diamond cubic elemental silicon (Fd3̄m), Mnᵢ, charge +2, spin 5/2, about Td symmetry, nucleus: Si with 4 Si at 2.36 to 2.43 Å and 1 Mn at 2.77 Å, 2.77 Å from the atom with the most spin, mean of 6 alike | HSE06 | spin density integrated over the atom's Voronoi cell: 0.038 electrons | Ns↑ − Ns↓ in the atom's PAW sphere: 0.002 electrons | Np↑ − Np↓ in the atom's PAW sphere: 0.013 electrons | Nd↑ − Nd↓ in the atom's PAW sphere: 0.002 electrons
4H-carborundum, Cr_Si, 4H polytype, charge 0, spin 1, on the quasi-cubic site of Si, about C3v symmetry, nucleus: Cr with 4 C at 1.94 to 1.97 Å, part of the defect and with the most spin | r2SCAN on HSE06 geometries | spin density integrated over the atom's Voronoi cell: 2.078 electrons
m-hafnium(IV) oxide, nearest-neighbor Si_Hf–Oᵢ pair, charge -1, spin 1/2, about C1 symmetry, nucleus: Hf with 7 O at 2.06 to 2.20 Å, 2.14 Å from the atom with the most spin | DD-PBE0 on HSE06 geometries (remark: this charge is never the stable one) | spin density integrated over the atom's Voronoi cell: -0.001 electrons